Q: What does DFT-r2SCAN give for CoIrAl2 in P4/mmm?
A: The mean Bader basin volume (Co) is 17.4 Å³, the mean Bader basin volume (Ir) is 23.0 Å³ and the mean Bader basin volume (Al) is 4.7 Å³.

Task: estimate the DFT-r2SCAN result for monoclinic Au₈AlSn₂ intermetallic in C2/m.
Answer: mean Bader basin volume (Au) 21.4 Å³, mean Bader basin volume (Al) 6.1 Å³ and mean Bader basin volume (Sn) 19.8 Å³

Task: estimate the DFT-r2SCAN result for tetragonal Hf₅Co₂Pt intermetallic in I4/mcm.
Answer: mean Bader basin volume (Hf) 15.5 Å³, mean Bader basin volume (Co) 18.8 Å³ and mean Bader basin volume (Pt) 29.1 Å³

Q: What does r²SCAN+rVV10 give for monoclinic C₁₄H₁₉BrO₄ in P2₁?
A: The mean Bader basin volume (C) is 7.5 Å³, the mean Bader basin volume (H) is 6.5 Å³, the mean Bader basin volume (O) is 14.8 Å³ and the mean Bader basin volume (Br) is 34.8 Å³.

Q: What does r²SCAN+rVV10 give for monoclinic KICl₂ (potassium dichloroiodate) in P2₁/c?
A: The mean Bader basin volume (K) is 21.0 Å³, the mean Bader basin volume (I) is 41.5 Å³ and the mean Bader basin volume (Cl) is 32.8 Å³.

Task: estimate the DFT-r2SCAN result for orthorhombic vanadium chromium carbide VCr₂C in Cmcm.
Answer: mean Bader basin volume (V) 9.6 Å³, mean Bader basin volume (Cr) 10.2 Å³ and mean Bader basin volume (C) 9.5 Å³

Task: estimate the DFT-r2SCAN result for hexagonal ordered Ta₁.₅Nb₀.₅S₃ in P6₃22.
Answer: mean Bader basin volume (Ta) 13.3 Å³, mean Bader basin volume (Nb) 14.5 Å³ and mean Bader basin volume (S) 21.6 Å³

Q: What does DFT-r2SCAN give for BaCuIn in Pnma?
A: The mean Bader basin volume (Ba) is 28.0 Å³, the mean Bader basin volume (Cu) is 23.0 Å³ and the mean Bader basin volume (In) is 29.7 Å³.

Q: What does DFT-r2SCAN give for orthorhombic protactinium iron silicide PaFeSi₂ in Pnma?
A: The mean Bader basin volume (Pa) is 19.9 Å³, the mean Bader basin volume (Fe) is 12.7 Å³ and the mean Bader basin volume (Si) is 15.8 Å³.

Task: estimate the DFT-r2SCAN result for monoclinic Ag₂SiF₆ (silver hexafluorosilicate) in C2/m.
Answer: mean Bader basin volume (Ag) 18.4 Å³, mean Bader basin volume (Si) 2.3 Å³ and mean Bader basin volume (F) 12.7 Å³

Task: estimate the DFT-r2SCAN result for tetragonal BaPd₄In₆ intermetallic in I-42m.
Answer: mean Bader basin volume (Ba) 26.0 Å³, mean Bader basin volume (Pd) 21.4 Å³ and mean Bader basin volume (In) 23.5 Å³

Task: estimate the DFT-r2SCAN result for TmMn2Ge2 in I4/mmm.
Answer: mean Bader basin volume (Tm) 16.3 Å³, mean Bader basin volume (Mn) 13.8 Å³ and mean Bader basin volume (Ge) 22.1 Å³

Task: estimate the DFT-r2SCAN result for rhombohedral ordered Ba₀.₂₅Sr₀.₅Ca₀.₂₅In in R-3m.
Answer: mean Bader basin volume (Ba) 29.6 Å³, mean Bader basin volume (Sr) 21.9 Å³, mean Bader basin volume (Ca) 17.0 Å³ and mean Bader basin volume (In) 44.4 Å³

Task: estimate the r²SCAN+U result for monoclinic silver copper manganese fluoride Ag₂CuMnF₈ in C2.
Answer: mean Bader basin volume (Ag) 17.6 Å³, mean Bader basin volume (Cu) 9.5 Å³, mean Bader basin volume (Mn) 7.8 Å³ and mean Bader basin volume (F) 13.9 Å³

Q: What does DFT-r2SCAN give for tetragonal LiPdPtGa intermetallic in I-4m2?
A: The mean Bader basin volume (Li) is 2.9 Å³, the mean Bader basin volume (Pd) is 17.9 Å³, the mean Bader basin volume (Pt) is 21.8 Å³ and the mean Bader basin volume (Ga) is 11.6 Å³.

Q: What does DFT-r2SCAN give for AlB2-type hafnium diboride in P6/mmm?
A: The mean Bader basin volume (Hf) is 11.5 Å³ and the mean Bader basin volume (B) is 9.1 Å³.

Q: What does DFT-r2SCAN give for tetragonal ordered MgIn₀.₅Al₀.₅ in I4/mmm?
A: The mean Bader basin volume (Mg) is 7.4 Å³, the mean Bader basin volume (In) is 36.6 Å³ and the mean Bader basin volume (Al) is 31.5 Å³.

Q: What does DFT-r2SCAN give for orthorhombic Cr₃Rh₂Ir₃ intermetallic in Immm?
A: The mean Bader basin volume (Cr) is 9.5 Å³, the mean Bader basin volume (Rh) is 14.4 Å³ and the mean Bader basin volume (Ir) is 17.3 Å³.

Task: estimate the r²SCAN+rVV10 result for triclinic C₂₀H₁₈CdN₈O₁₀ in P-1.
Answer: mean Bader basin volume (Cd) 14.7 Å³, mean Bader basin volume (C) 8.2 Å³, mean Bader basin volume (O) 17.0 Å³, mean Bader basin volume (N) 19.0 Å³ and mean Bader basin volume (H) 4.1 Å³

Q: What does DFT-r2SCAN give for tetragonal Zr₆AgAl intermetallic in I4/mmm?
A: The mean Bader basin volume (Zr) is 21.2 Å³, the mean Bader basin volume (Ag) is 24.1 Å³ and the mean Bader basin volume (Al) is 22.8 Å³.

Task: estimate the r²SCAN+U result for Eu2Cu(SO4)2(OH)4 in P21/c.
Answer: mean Bader basin volume (Eu) 14.6 Å³, mean Bader basin volume (Cu) 10.1 Å³, mean Bader basin volume (H) 2.7 Å³, mean Bader basin volume (S) 3.5 Å³ and mean Bader basin volume (O) 14.6 Å³

Task: estimate the DFT-r2SCAN result for tetragonal ScFe₂Pt₉ intermetallic in P4/mmm.
Answer: mean Bader basin volume (Sc) 9.0 Å³, mean Bader basin volume (Fe) 9.6 Å³ and mean Bader basin volume (Pt) 16.9 Å³

Q: What does DFT-r2SCAN give for tetragonal strontium palladium phosphide SrPd₂P₂ in P4/mmm?
A: The mean Bader basin volume (Sr) is 16.9 Å³, the mean Bader basin volume (Pd) is 18.3 Å³ and the mean Bader basin volume (P) is 18.0 Å³.

Task: estimate the r²SCAN+rVV10 result for orthorhombic Tl₂GeTe₃ in Pnma.
Answer: mean Bader basin volume (Tl) 29.9 Å³, mean Bader basin volume (Ge) 19.7 Å³ and mean Bader basin volume (Te) 38.2 Å³

Q: What does DFT-r2SCAN give for orthorhombic lanthanum iridium palladium germanide La₃Ir₂Pd₂Ge₄ in Immm?
A: The mean Bader basin volume (La) is 21.5 Å³, the mean Bader basin volume (Ir) is 20.9 Å³, the mean Bader basin volume (Pd) is 23.4 Å³ and the mean Bader basin volume (Ge) is 19.1 Å³.

Q: What does DFT-r2SCAN give for monoclinic Ba₂AuIn intermetallic in P2₁/m?
A: The mean Bader basin volume (Ba) is 33.5 Å³, the mean Bader basin volume (Au) is 40.6 Å³ and the mean Bader basin volume (In) is 42.7 Å³.

Task: estimate the DFT-r2SCAN result for rhombohedral Y₄PtZn₂Al intermetallic in R-3m.
Answer: mean Bader basin volume (Y) 16.6 Å³, mean Bader basin volume (Pt) 33.7 Å³, mean Bader basin volume (Zn) 24.8 Å³ and mean Bader basin volume (Al) 29.2 Å³

Q: What does DFT-r2SCAN give for rhombohedral europium tantalum oxide Eu₃TaO₆ in R-3?
A: The mean Bader basin volume (Eu) is 17.8 Å³, the mean Bader basin volume (Ta) is 9.2 Å³ and the mean Bader basin volume (O) is 15.4 Å³.

Task: estimate the DFT-r2SCAN result for Sc3ZrIr4 in R-3m.
Answer: mean Bader basin volume (Sc) 9.6 Å³, mean Bader basin volume (Zr) 12.1 Å³ and mean Bader basin volume (Ir) 23.8 Å³

Q: What does DFT-r2SCAN give for tetragonal barium gold indium germanide Ba₂Au₃InGe₄ in P-4m2?
A: The mean Bader basin volume (Ba) is 25.6 Å³, the mean Bader basin volume (Au) is 25.9 Å³, the mean Bader basin volume (In) is 22.2 Å³ and the mean Bader basin volume (Ge) is 20.7 Å³.

Q: What does DFT-r2SCAN give for Rh14IrZn in Amm2?
A: The mean Bader basin volume (Rh) is 13.9 Å³, the mean Bader basin volume (Ir) is 15.8 Å³ and the mean Bader basin volume (Zn) is 9.9 Å³.

Task: estimate the DFT-r2SCAN result for Na2Al2Se3 in C2/m.
Answer: mean Bader basin volume (Na) 10.1 Å³, mean Bader basin volume (Al) 9.0 Å³ and mean Bader basin volume (Se) 41.6 Å³